Computed values

Crystal	Case	Theory	Remark	QCC C_Q for In-115 [MHz]
low-density amorphous structure of InGaZnO4 at 5.24 grams per cubic centimetre	In atom (bonded to 5 O; 3.39 Å from the defect) at interstitial H (charge -1; as H on metal; nearest metals In at 1.8 Å, In at 2.9 Å, Zn at 3.3 Å, In at 3.4 Å and Zn at 3.5 Å)	HSE06 on r²SCAN geometries	such values missed their lab check, which had only other elements; a learned potential made the glass; usually not the lowest form at this charge	-178